Simulation summary

## Ti4ZrN4 in I4/m
SevenNet-l3i5 (machine-learned potential) results
lowest ω_opt(Γ) (< 0 if imaginary): 179.9 cm-1